Relaxed structures from a DFT study of these cases:
- an S vacancy with added F near the interface of h-BN on monolayer MoS2
- an S vacancy near the interface of h-BN on monolayer MoS2

They can include metastable forms and reference structures, such as a clean host or a free molecule. Learned potentials proposed many of the starting structures, and made any amorphous part.

A periodic cell (B126Mo26N126S51, charge +1, net moment 1 μB), relaxed in r2SCAN+rVV10:
329
Lattice="11.4384 0 0 0 19.8119 0 0 0 16.3476" pbc="T T T"
S 1.541 0.228 1.492
S 9.918 1.007 1.461
S 6.843 1.747 1.487
S 3.757 2.524 1.516
S 0.659 3.297 1.49
S 9.062 4.051 1.491
S 5.962 4.815 1.519
S 2.875 5.579 1.531
S 11.24 6.345 1.539
S 8.165 7.103 1.539
S 5.081 7.868 1.54
S 2.003 8.634 1.546
S 10.362 9.396 1.549
S 7.282 10.153 1.548
S 9.482 12.443 1.548
S 6.401 13.202 1.548
S 0.243 14.736 1.546
S 8.602 15.494 1.534
S 5.518 16.257 1.542
S 2.436 17.015 1.542
S 10.815 17.793 1.498
S 7.71 18.559 1.495
S 4.631 19.295 1.531
S 4.203 10.918 1.55
S 1.123 11.685 1.552
S 3.32 13.969 1.551
Mo 8.2 0.516 3.02
Mo 1.97 2.012 3.048
Mo 10.347 2.741 3.018
Mo 7.301 3.522 3.047
Mo 11.204 19.586 3.024
Mo 5.084 1.262 3.072
Mo 4.199 4.299 3.072
Mo 1.113 5.056 3.082
Mo 9.481 5.816 3.087
Mo 6.402 6.586 3.085
Mo 3.321 7.352 3.093
Mo 0.242 8.117 3.1
Mo 8.602 8.878 3.101
Mo 5.522 9.643 3.101
Mo 2.443 10.409 3.105
Mo 10.801 11.174 3.105
Mo 7.721 11.934 3.102
Mo 4.642 12.698 3.105
Mo 1.56 13.467 3.106
Mo 9.92 14.231 3.096
Mo 6.843 14.992 3.095
Mo 3.758 15.755 3.102
Mo 0.672 16.525 3.094
Mo 9.046 17.306 3.058
Mo 5.965 18.043 3.086
Mo 2.867 18.8 3.086
S 1.483 0.273 4.605
S 6.907 1.754 4.597
S 3.744 2.521 4.615
S 0.628 3.231 4.601
S 9.056 3.97 4.603
S 5.973 4.787 4.619
S 2.881 5.558 4.635
S 11.239 6.325 4.642
S 8.158 7.083 4.644
S 5.084 7.853 4.647
S 8.609 15.526 4.635
S 5.531 16.27 4.648
S 2.43 17.03 4.647
S 10.771 17.861 4.611
S 7.772 18.6 4.607
S 4.635 19.315 4.634
S 2.007 8.623 4.654
S 10.361 9.39 4.657
S 7.281 10.151 4.656
S 4.205 10.914 4.659
S 1.123 11.684 4.659
S 9.481 12.451 4.655
S 6.406 13.211 4.655
S 3.321 13.973 4.659
S 0.233 14.748 4.651
B 4.954 0.225 7.949
N 8.766 0.226 7.88
B 2.503 0.698 7.915
N 6.315 0.697 7.922
B 0.052 1.17 7.88
N 3.865 1.169 7.924
N 1.414 1.642 7.895
B 9.039 1.642 7.885
B 6.588 2.113 7.911
N 10.401 2.114 7.879
B 4.137 2.585 7.922
N 7.95 2.586 7.904
B 1.686 3.058 7.934
N 5.499 3.057 7.913
N 3.047 3.53 7.938
B 10.674 3.53 7.943
B 8.223 4.001 7.944
B 5.771 4.473 7.933
N 4.681 5.416 7.944
N 5.499 9.661 7.942
B 10.673 16.735 7.934
N 0.597 17.207 7.925
N 9.582 17.679 7.92
B 0.869 18.622 7.907
N 2.231 19.094 7.923
B 9.856 19.094 7.888
B 7.405 19.566 7.928
N 11.218 19.566 7.871
N 0.596 4.001 7.968
N 9.585 4.472 7.975
B 3.319 4.945 7.964
N 7.134 4.944 7.951
B 0.868 5.416 8.018
N 2.23 5.888 8.008
B 9.857 5.887 8.025
B 7.406 6.359 7.978
B 4.954 6.831 7.955
N 8.768 6.83 8.02
B 2.502 7.303 8.007
N 6.316 7.302 7.956
N 3.863 7.774 7.968
N 1.413 8.245 8.03
B 9.04 8.245 8.018
B 6.589 8.717 7.959
N 10.401 8.716 8.039
B 4.136 9.189 7.959
N 7.95 9.188 7.98
B 1.685 9.66 8
N 3.047 10.133 7.969
B 10.673 10.131 8.007
N 0.596 10.603 7.994
B 8.222 10.604 7.977
B 5.771 11.077 7.964
N 9.584 11.075 7.981
B 3.32 11.548 7.977
N 7.133 11.548 7.971
B 0.869 12.019 7.978
N 4.682 12.021 7.982
N 2.231 12.491 7.981
B 9.856 12.491 7.975
B 7.405 12.964 7.999
N 11.218 12.963 7.964
B 4.955 13.435 8.023
N 8.766 13.435 7.986
B 2.504 13.906 8.002
N 6.316 13.907 8.034
B 0.052 14.378 7.965
N 3.865 14.379 8.038
N 1.414 14.85 7.979
B 9.038 14.85 7.987
B 6.588 15.322 8.045
N 10.4 15.321 7.957
B 4.138 15.793 8.046
N 7.949 15.794 8.014
B 1.687 16.264 7.975
N 3.048 16.736 8.013
B 8.221 17.208 7.974
B 5.771 17.679 8.02
B 3.321 18.15 7.983
N 7.132 18.151 7.978
N 4.681 18.623 7.997
N 11.218 6.358 8.055
B 0.051 7.773 8.05
N 5.499 16.265 8.061
N 4.96 0.221 11.223
B 8.773 0.221 11.214
N 2.509 0.693 11.219
B 6.322 0.693 11.218
N 0.058 1.164 11.211
B 3.87 1.165 11.221
B 1.419 1.636 11.216
N 9.045 1.636 11.209
N 6.594 2.108 11.216
B 10.407 2.108 11.212
N 4.143 2.58 11.223
B 7.955 2.58 11.215
N 1.692 3.051 11.22
B 5.504 3.051 11.224
B 3.053 3.523 11.227
N 10.679 3.523 11.217
B 0.602 3.995 11.225
N 8.228 3.995 11.223
N 5.777 4.466 11.233
B 9.59 4.467 11.227
N 3.326 4.938 11.237
B 7.138 4.938 11.234
N 0.875 5.41 11.237
B 4.687 5.41 11.242
B 2.236 5.881 11.244
N 9.862 5.881 11.241
N 7.41 6.353 11.248
B 11.223 6.353 11.246
B 7.956 15.787 11.25
N 1.691 16.259 11.247
B 5.504 16.259 11.249
B 3.053 16.731 11.245
N 10.679 16.731 11.239
B 0.602 17.203 11.237
N 8.228 17.203 11.236
N 5.777 17.675 11.236
B 9.589 17.674 11.23
N 3.326 18.146 11.234
B 7.139 18.146 11.23
N 0.874 18.618 11.225
B 4.687 18.618 11.231
B 2.236 19.089 11.226
N 9.862 19.09 11.217
N 7.411 19.561 11.218
B 11.224 19.561 11.216
N 4.96 6.825 11.254
B 8.772 6.825 11.251
N 2.509 7.297 11.258
B 6.321 7.297 11.257
N 0.058 7.769 11.259
B 3.87 7.769 11.261
B 1.419 8.24 11.263
N 9.045 8.24 11.263
N 6.594 8.712 11.268
B 10.407 8.712 11.265
N 4.143 9.184 11.271
B 7.955 9.184 11.269
N 1.692 9.655 11.272
B 5.504 9.655 11.272
B 3.053 10.127 11.273
N 10.679 10.127 11.273
B 0.602 10.599 11.274
N 8.228 10.599 11.274
N 5.777 11.07 11.276
B 9.589 11.07 11.274
N 3.326 11.542 11.276
B 7.138 11.542 11.274
N 0.874 12.014 11.274
B 4.687 12.014 11.275
B 2.236 12.486 11.273
N 9.862 12.486 11.272
N 7.411 12.957 11.271
B 11.223 12.957 11.27
N 4.96 13.429 11.27
B 8.773 13.429 11.267
N 2.508 13.901 11.267
B 6.321 13.9 11.267
N 0.057 14.372 11.262
B 3.87 14.372 11.264
B 1.419 14.844 11.259
N 9.045 14.844 11.257
N 6.594 15.316 11.256
B 10.406 15.316 11.253
N 4.142 15.788 11.254
N 11.222 6.355 14.44
N 5.503 16.26 14.445
B 4.958 0.22 14.497
N 8.77 0.222 14.52
B 2.507 0.693 14.523
N 6.319 0.693 14.503
B 0.056 1.166 14.527
N 3.868 1.165 14.522
N 1.417 1.638 14.525
B 9.043 1.637 14.512
B 6.592 2.108 14.519
N 10.405 2.11 14.507
B 4.14 2.58 14.528
N 7.954 2.58 14.512
B 1.689 3.053 14.499
N 5.503 3.052 14.538
N 3.051 3.525 14.516
B 10.678 3.525 14.471
N 0.601 3.997 14.463
B 8.227 3.996 14.495
B 5.775 4.468 14.536
N 9.588 4.468 14.46
B 3.323 4.94 14.514
N 7.138 4.939 14.52
B 0.873 5.412 14.455
N 4.685 5.411 14.544
N 2.234 5.883 14.485
B 9.861 5.883 14.455
B 7.41 6.354 14.523
N 8.771 6.825 14.488
B 2.506 7.298 14.513
B 0.055 7.769 14.475
N 1.417 8.241 14.504
B 9.044 8.24 14.514
N 10.405 8.712 14.501
B 1.689 9.655 14.547
B 10.677 10.127 14.543
B 7.409 12.959 14.547
B 4.959 13.431 14.523
B 2.508 13.902 14.538
N 6.32 13.902 14.507
N 3.869 14.373 14.502
N 1.419 14.845 14.544
B 9.042 14.846 14.531
B 6.592 15.317 14.473
B 4.142 15.788 14.471
N 7.953 15.789 14.489
B 1.691 16.259 14.523
N 3.052 16.731 14.485
B 10.677 16.732 14.541
N 0.601 17.203 14.544
B 8.225 17.203 14.49
B 5.775 17.674 14.453
N 9.587 17.675 14.528
B 3.324 18.146 14.488
N 7.136 18.146 14.468
B 0.873 18.618 14.538
N 4.685 18.617 14.47
N 2.235 19.089 14.522
B 9.859 19.09 14.532
B 7.408 19.561 14.494
B 4.958 6.826 14.558
N 6.32 7.297 14.567
N 3.867 7.769 14.561
B 6.593 8.712 14.58
B 4.14 9.184 14.585
N 7.955 9.183 14.564
N 5.503 9.656 14.607
N 3.051 10.128 14.583
N 0.6 10.599 14.558
B 8.226 10.599 14.574
B 5.775 11.072 14.588
N 9.588 11.071 14.57
B 3.324 11.543 14.576
N 7.137 11.544 14.582
B 0.873 12.014 14.573
N 4.686 12.016 14.572
N 2.235 12.487 14.571
B 9.86 12.487 14.572
N 11.222 12.958 14.581
N 8.77 13.431 14.554
B 0.056 14.373 14.562
N 10.405 15.317 14.553
N 11.222 19.562 14.55

A periodic cell (B126Mo26N126S51, charge +1, net moment 1 μB), relaxed in r2SCAN+rVV10:
329
Lattice="11.4384 0 0 0 19.8119 0 0 0 16.3476" pbc="T T T"
S 3.977 0.007 1.533
S 0.889 0.755 1.494
S 9.263 1.536 1.466
S 6.188 2.271 1.488
S 3.101 3.051 1.519
S 0.002 3.83 1.493
S 8.411 4.581 1.492
S 5.311 5.343 1.522
S 2.219 6.109 1.534
S 10.585 6.874 1.541
S 7.515 7.63 1.541
S 4.429 8.397 1.542
S 1.347 9.16 1.548
S 9.709 9.92 1.549
S 6.629 10.681 1.549
S 8.828 12.971 1.548
S 5.745 13.735 1.548
S 11.032 15.264 1.546
S 7.946 16.026 1.534
S 4.863 16.787 1.542
S 1.787 17.542 1.543
S 10.164 18.321 1.498
S 7.052 19.086 1.496
S 3.548 11.447 1.551
S 0.47 12.21 1.553
S 2.669 14.498 1.551
Mo 10.553 0.301 3.025
Mo 7.542 1.042 3.021
Mo 9.693 3.272 3.021
Mo 6.649 4.048 3.048
Mo 4.428 1.786 3.076
Mo 1.314 2.541 3.051
Mo 3.545 4.828 3.075
Mo 0.458 5.587 3.087
Mo 8.829 6.345 3.09
Mo 5.752 7.114 3.087
Mo 2.666 7.881 3.095
Mo 11.026 8.644 3.102
Mo 7.95 9.405 3.102
Mo 4.869 10.171 3.102
Mo 1.789 10.937 3.105
Mo 10.147 11.7 3.105
Mo 7.067 12.464 3.102
Mo 3.988 13.228 3.105
Mo 0.909 13.994 3.106
Mo 9.267 14.761 3.096
Mo 6.188 15.524 3.095
Mo 3.107 16.283 3.103
Mo 0.022 17.052 3.095
Mo 8.392 17.835 3.058
Mo 5.31 18.569 3.089
Mo 2.215 19.327 3.089
S 3.98 0.025 4.637
S 0.829 0.8 4.607
S 6.252 2.279 4.599
S 3.087 3.048 4.618
S 11.41 3.763 4.604
S 8.403 4.5 4.605
S 5.324 5.315 4.621
S 2.225 6.09 4.639
S 10.583 6.856 4.646
S 7.509 7.612 4.646
S 4.432 8.383 4.649
S 7.953 16.058 4.635
S 4.876 16.797 4.65
S 1.782 17.556 4.649
S 10.12 18.388 4.611
S 7.117 19.127 4.608
S 1.351 9.151 4.655
S 9.706 9.915 4.658
S 6.628 10.679 4.656
S 3.551 11.444 4.659
S 0.47 12.209 4.66
S 8.826 12.979 4.655
S 5.75 13.743 4.655
S 2.67 14.502 4.66
S 11.022 15.276 4.652
B 5.156 0.061 7.931
N 8.969 0.06 7.891
B 2.706 0.533 7.942
N 6.518 0.533 7.914
B 0.255 1.004 7.914
N 1.617 1.477 7.945
B 9.242 1.476 7.885
B 6.79 1.949 7.925
N 10.604 1.948 7.89
N 8.152 2.42 7.89
B 10.877 3.363 7.926
B 8.424 3.836 7.914
N 9.787 4.307 7.915
N 7.334 4.779 7.943
B 10.059 5.722 7.935
B 7.607 6.194 7.946
N 8.969 6.665 7.923
B 9.242 8.081 7.938
N 10.604 8.552 7.945
N 8.152 9.025 7.947
N 3.25 16.57 7.931
B 5.974 17.513 7.945
B 3.523 17.985 7.922
N 7.336 17.985 7.944
B 1.071 18.457 7.932
N 4.885 18.457 7.918
N 2.433 18.93 7.918
B 10.058 18.928 7.924
B 7.608 19.4 7.915
N 11.42 19.401 7.913
N 4.068 1.006 7.956
B 4.339 2.421 7.99
B 1.89 2.892 7.986
N 5.701 2.892 7.972
N 3.25 3.363 8.025
N 0.8 3.834 7.975
B 5.972 4.307 7.986
B 3.522 4.778 8.04
B 1.073 5.25 7.998
N 4.884 5.25 8.03
N 2.433 5.721 8.039
N 11.421 6.193 7.965
B 5.156 6.665 8.01
B 2.705 7.136 8.019
N 6.517 7.137 7.969
B 0.255 7.608 7.968
N 4.066 7.607 8.014
N 1.616 8.079 7.989
B 6.79 8.552 7.963
B 4.339 9.023 7.987
B 1.888 9.495 7.98
N 5.701 9.495 7.972
N 3.25 9.967 7.974
B 10.876 9.968 7.976
N 0.799 10.439 7.979
B 8.425 10.44 7.988
B 5.974 10.911 7.987
N 9.787 10.912 8.002
B 3.523 11.382 7.975
N 7.336 11.383 8.009
B 1.071 11.855 8
N 4.885 11.854 7.981
N 2.433 12.326 7.98
B 10.059 12.327 8.043
B 7.609 12.798 8.042
N 11.42 12.798 8.037
B 5.158 13.269 7.995
B 2.705 13.741 7.982
N 6.519 13.74 8.03
B 0.253 14.213 8.033
N 4.068 14.212 7.973
N 1.615 14.684 7.993
B 6.792 15.155 8.02
B 4.34 15.626 7.959
N 8.152 15.627 8.042
B 1.888 16.098 7.964
N 5.702 16.098 7.971
B 10.875 16.57 8.001
N 0.798 17.042 7.963
B 8.424 17.041 7.989
N 9.786 17.513 7.972
N 8.97 13.27 8.071
B 9.242 14.684 8.064
N 10.603 15.156 8.051
N 5.161 0.06 11.229
B 8.973 0.06 11.22
N 2.71 0.532 11.229
B 6.522 0.532 11.223
N 0.258 1.004 11.22
B 4.071 1.004 11.228
B 1.62 1.476 11.225
N 9.246 1.476 11.214
N 6.795 1.947 11.219
B 10.608 1.948 11.218
N 4.344 2.419 11.227
B 8.156 2.419 11.217
N 1.892 2.891 11.228
B 5.705 2.891 11.226
B 3.254 3.363 11.232
N 10.88 3.363 11.222
B 0.803 3.834 11.23
N 8.429 3.834 11.223
N 5.978 4.306 11.232
B 9.79 4.306 11.228
N 3.527 4.778 11.24
B 7.339 4.778 11.233
N 1.075 5.249 11.24
B 4.888 5.25 11.242
B 2.437 5.721 11.246
N 10.063 5.721 11.24
N 7.612 6.193 11.244
B 11.425 6.193 11.246
B 8.973 6.665 11.248
N 10.88 16.571 11.249
B 0.803 17.042 11.248
N 8.429 17.042 11.243
N 5.978 17.514 11.243
B 9.791 17.514 11.239
N 3.527 17.986 11.243
B 7.34 17.985 11.236
N 1.076 18.457 11.237
B 4.888 18.457 11.238
B 2.437 18.929 11.236
N 10.063 18.929 11.226
N 7.612 19.401 11.224
B 11.425 19.401 11.227
N 5.161 6.665 11.252
N 2.709 7.136 11.258
B 6.522 7.136 11.254
N 0.258 7.608 11.259
B 4.071 7.608 11.26
B 1.62 8.08 11.263
N 9.246 8.079 11.26
N 6.795 8.551 11.264
B 10.607 8.551 11.264
N 4.344 9.023 11.269
B 8.156 9.023 11.266
N 1.893 9.495 11.271
B 5.705 9.495 11.27
B 3.254 9.966 11.273
N 10.88 9.966 11.272
B 0.803 10.438 11.274
N 8.429 10.438 11.273
N 5.978 10.91 11.274
B 9.79 10.91 11.273
N 3.526 11.382 11.276
B 7.339 11.382 11.274
N 1.076 11.853 11.275
B 4.888 11.853 11.275
B 2.437 12.325 11.275
N 10.063 12.325 11.274
N 7.611 12.797 11.273
B 11.425 12.796 11.273
N 5.16 13.268 11.272
B 8.973 13.268 11.27
N 2.709 13.74 11.271
B 6.522 13.74 11.269
N 0.259 14.212 11.268
B 4.071 14.212 11.268
B 1.62 14.683 11.266
N 9.246 14.684 11.263
N 6.794 15.155 11.261
B 10.607 15.155 11.26
N 4.343 15.627 11.26
B 8.156 15.627 11.256
N 1.893 16.099 11.257
B 5.705 16.099 11.255
B 3.254 16.57 11.254
N 3.253 3.366 14.439
B 3.526 4.781 14.443
B 5.159 0.064 14.534
N 8.972 0.063 14.522
B 2.709 0.536 14.524
N 6.521 0.536 14.524
B 0.258 1.007 14.515
N 4.071 1.008 14.511
N 1.62 1.479 14.5
B 9.245 1.478 14.52
B 6.793 1.951 14.501
N 10.607 1.95 14.516
B 4.342 2.423 14.467
N 8.155 2.422 14.515
B 1.893 2.894 14.465
N 5.704 2.895 14.47
B 10.88 3.365 14.506
N 0.803 3.837 14.476
B 8.427 3.837 14.519
B 5.976 4.31 14.473
N 9.79 4.308 14.531
N 7.337 4.781 14.512
B 1.075 5.252 14.485
N 4.887 5.253 14.455
N 2.436 5.723 14.462
B 10.062 5.724 14.548
B 7.61 6.196 14.544
N 11.424 6.194 14.535
B 5.159 6.667 14.499
B 2.708 7.138 14.503
N 6.52 7.138 14.544
N 4.07 7.61 14.513
N 1.62 8.081 14.545
N 9.79 10.914 14.547
N 7.339 11.385 14.542
B 10.062 12.329 14.507
B 7.612 12.8 14.504
N 11.423 12.8 14.515
N 8.973 13.271 14.473
N 6.522 13.743 14.513
B 0.257 14.215 14.507
N 1.618 14.687 14.545
B 9.245 14.686 14.464
B 6.795 15.157 14.503
N 10.606 15.158 14.474
N 8.155 15.629 14.469
N 5.705 16.101 14.543
B 10.878 16.572 14.498
N 0.801 17.045 14.54
B 8.427 17.043 14.489
B 5.977 17.516 14.543
N 9.789 17.516 14.493
N 7.338 17.987 14.519
B 1.074 18.46 14.546
B 10.061 18.931 14.515
B 7.61 19.403 14.522
N 11.423 19.403 14.532
N 8.972 6.667 14.578
B 0.258 7.61 14.556
B 9.245 8.082 14.587
B 6.793 8.554 14.569
N 10.607 8.554 14.589
B 4.342 9.025 14.555
N 8.155 9.026 14.588
B 1.891 9.497 14.566
N 5.704 9.497 14.571
N 3.253 9.969 14.576
B 10.879 9.97 14.57
N 0.802 10.442 14.571
B 8.428 10.442 14.558
B 5.978 10.913 14.563
B 3.526 11.384 14.578
B 1.074 11.857 14.554
N 4.888 11.856 14.572
N 2.436 12.328 14.574
B 5.161 13.271 14.552
B 2.708 13.743 14.565
N 4.071 14.215 14.571
B 4.343 15.629 14.568
B 1.891 16.101 14.557
N 3.253 16.573 14.586
B 3.526 17.988 14.575
N 4.888 18.46 14.569
N 2.436 18.933 14.564

A periodic cell (B126Mo26N126S51, charge +2), relaxed in r2SCAN+rVV10:
329
Lattice="11.4384 0 0 0 19.8119 0 0 0 16.3476" pbc="T T T"
S 1.632 0.185 1.492
S 10.009 0.963 1.453
S 6.936 1.702 1.487
S 3.849 2.48 1.517
S 0.75 3.252 1.491
S 9.154 4.005 1.491
S 6.053 4.77 1.521
S 2.966 5.534 1.533
S 11.332 6.299 1.541
S 8.257 7.058 1.542
S 5.171 7.824 1.543
S 2.093 8.59 1.549
S 0.333 14.693 1.549
S 8.692 15.451 1.536
S 5.609 16.213 1.544
S 2.527 16.971 1.544
S 10.905 17.75 1.499
S 7.802 18.516 1.495
S 4.723 19.252 1.532
S 10.454 9.351 1.552
S 7.373 10.109 1.552
S 4.293 10.873 1.554
S 1.214 11.642 1.556
S 9.573 12.399 1.551
S 6.492 13.159 1.551
S 3.411 13.925 1.555
Mo 8.296 0.473 3.017
Mo 2.061 1.968 3.048
Mo 10.438 2.691 3.016
Mo 7.393 3.476 3.046
Mo 11.291 19.546 3.022
Mo 5.176 1.218 3.071
Mo 4.291 4.255 3.072
Mo 1.204 5.01 3.083
Mo 9.573 5.769 3.087
Mo 6.493 6.541 3.086
Mo 3.411 7.307 3.094
Mo 0.334 8.072 3.102
Mo 8.693 8.833 3.103
Mo 5.612 9.598 3.103
Mo 2.533 10.365 3.107
Mo 10.891 11.13 3.107
Mo 7.811 11.89 3.104
Mo 4.732 12.654 3.107
Mo 1.651 13.424 3.108
Mo 10.01 14.188 3.097
Mo 6.935 14.949 3.096
Mo 3.849 15.712 3.104
Mo 0.762 16.483 3.095
Mo 9.136 17.262 3.058
Mo 6.057 18 3.086
Mo 2.958 18.757 3.086
S 1.571 0.231 4.603
S 7.001 1.71 4.595
S 3.836 2.477 4.614
S 0.718 3.183 4.599
S 9.148 3.92 4.601
S 6.064 4.742 4.618
S 2.971 5.512 4.634
S 11.331 6.277 4.641
S 8.25 7.036 4.643
S 5.174 7.807 4.647
S 8.699 15.483 4.635
S 5.624 16.227 4.648
S 2.521 16.988 4.647
S 10.86 17.822 4.609
S 7.866 18.558 4.605
S 4.727 19.272 4.632
S 2.098 8.577 4.654
S 10.452 9.345 4.657
S 7.372 10.106 4.656
S 4.295 10.87 4.659
S 1.214 11.64 4.66
S 9.572 12.408 4.655
S 6.497 13.168 4.655
S 3.412 13.929 4.66
S 0.323 14.706 4.651
N 8.727 0.254 7.873
B 2.465 0.725 7.919
N 6.276 0.725 7.921
B 0.013 1.198 7.877
N 3.826 1.197 7.927
N 1.375 1.67 7.895
B 9 1.67 7.881
B 6.549 2.141 7.911
N 10.363 2.142 7.877
B 4.098 2.613 7.921
N 7.911 2.614 7.904
B 1.647 3.086 7.927
N 5.46 3.085 7.915
N 3.008 3.557 7.93
B 10.635 3.557 7.94
B 8.184 4.029 7.95
B 5.733 4.5 7.937
N 4.643 5.444 7.942
N 5.46 9.688 7.946
B 10.634 16.763 7.929
N 0.558 17.235 7.932
N 9.544 17.707 7.909
B 0.831 18.65 7.912
N 2.192 19.122 7.936
B 9.817 19.122 7.88
B 7.366 19.594 7.92
N 11.18 19.594 7.868
B 4.915 0.253 7.952
N 0.557 4.029 7.958
N 9.546 4.5 7.979
B 3.28 4.972 7.954
N 7.095 4.971 7.963
B 0.829 5.444 8.007
N 2.191 5.915 7.993
B 9.818 5.915 8.03
B 7.367 6.387 7.992
B 4.915 6.859 7.956
N 8.729 6.857 8.035
B 2.463 7.33 7.994
N 6.278 7.329 7.97
B 0.012 7.801 8.048
N 3.825 7.802 7.961
N 1.374 8.273 8.021
B 9.001 8.273 8.033
B 6.55 8.745 7.971
N 10.362 8.744 8.048
B 4.098 9.217 7.955
N 7.912 9.216 7.998
B 1.646 9.688 7.994
N 3.008 10.16 7.963
B 10.634 10.159 8.011
N 0.557 10.631 7.994
B 8.183 10.631 7.985
B 5.732 11.104 7.965
N 9.545 11.103 7.986
B 3.281 11.576 7.974
N 7.094 11.576 7.972
B 0.83 12.047 7.979
N 4.643 12.048 7.979
N 2.192 12.519 7.983
B 9.817 12.518 7.973
B 7.366 12.991 7.991
N 11.179 12.99 7.966
B 4.915 13.463 8.02
N 8.727 13.463 7.977
B 2.465 13.934 8.007
N 6.277 13.935 8.024
B 0.014 14.405 7.966
N 3.826 14.406 8.043
N 1.376 14.877 7.989
B 9 14.878 7.975
N 10.362 15.349 7.95
B 6.549 15.35 8.033
N 7.91 15.822 7.998
B 1.648 16.292 7.986
N 3.009 16.764 8.026
B 8.182 17.235 7.96
B 5.731 17.707 8.016
B 3.281 18.178 7.994
N 7.093 18.179 7.966
N 4.643 18.651 8.003
N 11.179 6.386 8.053
B 4.099 15.821 8.051
N 5.46 16.293 8.058
N 4.957 0.202 11.222
B 8.769 0.202 11.212
N 2.505 0.674 11.217
B 6.318 0.674 11.217
N 0.054 1.145 11.209
B 3.867 1.146 11.22
B 1.416 1.617 11.214
N 9.042 1.617 11.207
N 6.59 2.089 11.215
B 10.403 2.089 11.21
N 4.139 2.561 11.222
B 7.952 2.561 11.214
N 1.688 3.032 11.22
B 5.501 3.032 11.223
B 3.05 3.504 11.226
N 10.676 3.504 11.216
B 0.599 3.976 11.224
N 8.224 3.976 11.222
N 5.773 4.447 11.233
B 9.586 4.447 11.226
N 3.322 4.919 11.237
B 7.135 4.919 11.234
N 0.871 5.391 11.237
B 4.684 5.391 11.242
B 2.233 5.862 11.245
N 9.858 5.862 11.241
N 7.407 6.334 11.248
B 11.22 6.334 11.246
B 7.952 15.768 11.25
N 1.688 16.24 11.246
B 5.501 16.24 11.249
B 3.05 16.712 11.244
N 10.675 16.712 11.238
B 0.599 17.183 11.235
N 8.225 17.184 11.235
N 5.774 17.656 11.235
B 9.586 17.655 11.229
N 3.322 18.127 11.232
B 7.135 18.127 11.229
N 0.871 18.599 11.223
B 4.684 18.599 11.229
B 2.233 19.071 11.224
N 9.859 19.071 11.215
N 7.408 19.543 11.216
B 11.22 19.542 11.214
N 4.956 6.806 11.255
B 8.769 6.806 11.251
N 2.505 7.278 11.259
B 6.318 7.277 11.258
N 0.054 7.75 11.259
B 3.867 7.749 11.263
B 1.416 8.221 11.264
N 9.041 8.221 11.263
N 6.59 8.693 11.27
B 10.403 8.693 11.266
N 4.139 9.165 11.272
B 7.952 9.164 11.27
N 1.688 9.636 11.273
B 5.501 9.636 11.274
B 3.05 10.108 11.275
N 10.676 10.108 11.274
B 0.599 10.58 11.275
N 8.225 10.58 11.275
N 5.773 11.051 11.277
B 9.586 11.051 11.275
N 3.322 11.523 11.278
B 7.135 11.523 11.276
N 0.871 11.995 11.275
B 4.684 11.995 11.276
B 2.233 12.467 11.274
N 9.859 12.467 11.273
N 7.408 12.938 11.273
B 11.22 12.938 11.271
N 4.956 13.41 11.271
B 8.769 13.41 11.268
N 2.505 13.882 11.268
B 6.318 13.882 11.267
N 0.054 14.353 11.262
B 3.867 14.353 11.265
B 1.416 14.825 11.259
N 9.042 14.825 11.257
N 6.591 15.297 11.257
B 10.403 15.297 11.253
N 4.139 15.768 11.254
B 9.819 5.915 14.449
N 11.18 6.387 14.443
N 5.461 16.292 14.447
B 4.916 0.252 14.491
N 8.728 0.254 14.524
B 2.465 0.725 14.513
N 6.277 0.725 14.501
B 0.014 1.198 14.523
N 3.827 1.196 14.515
N 1.376 1.669 14.522
B 9.002 1.669 14.512
B 6.551 2.14 14.517
N 10.364 2.142 14.506
B 4.099 2.612 14.529
N 7.913 2.612 14.508
B 1.648 3.085 14.505
N 5.461 3.083 14.536
N 3.01 3.556 14.524
B 10.636 3.557 14.473
N 0.559 4.029 14.472
B 8.186 4.028 14.487
B 5.734 4.499 14.534
N 9.547 4.5 14.455
B 3.282 4.971 14.526
N 7.096 4.971 14.508
B 0.831 5.444 14.467
N 4.644 5.442 14.549
N 2.192 5.915 14.503
B 7.369 6.386 14.51
N 8.73 6.857 14.473
B 2.465 7.33 14.529
B 0.014 7.801 14.479
N 1.375 8.273 14.516
B 9.002 8.272 14.502
N 10.363 8.744 14.496
B 10.636 10.159 14.541
B 4.917 13.463 14.529
B 2.467 13.934 14.533
N 6.279 13.934 14.518
N 3.828 14.405 14.499
N 1.377 14.877 14.532
B 9.001 14.877 14.543
B 6.55 15.349 14.485
B 4.1 15.82 14.464
N 7.912 15.821 14.505
B 1.65 16.291 14.507
N 3.011 16.763 14.467
B 10.636 16.764 14.54
N 0.56 17.235 14.529
B 8.184 17.235 14.502
B 5.733 17.706 14.454
N 9.546 17.707 14.533
B 3.283 18.177 14.472
N 7.094 18.178 14.476
B 0.832 18.65 14.523
N 4.644 18.649 14.461
N 2.194 19.121 14.502
B 9.818 19.122 14.533
B 7.367 19.593 14.498
N 11.181 19.594 14.542
B 4.917 6.857 14.561
N 6.279 7.328 14.557
N 3.826 7.801 14.572
B 6.552 8.744 14.572
B 4.099 9.216 14.594
N 7.913 9.215 14.55
B 1.648 9.687 14.557
N 5.462 9.687 14.607
N 3.01 10.159 14.594
N 0.559 10.631 14.561
B 8.185 10.631 14.569
B 5.734 11.104 14.592
N 9.546 11.102 14.567
B 3.283 11.575 14.583
N 7.096 11.575 14.585
B 0.832 12.046 14.574
N 4.645 12.048 14.578
N 2.194 12.519 14.571
B 9.819 12.518 14.575
B 7.367 12.991 14.556
N 11.181 12.99 14.581
N 8.729 13.463 14.564
B 0.015 14.405 14.56
N 10.364 15.349 14.556
